First-principles data

HSE06 predicts that cubic IrAsTe (#198) has a calculated energy gap of 1.5 eV.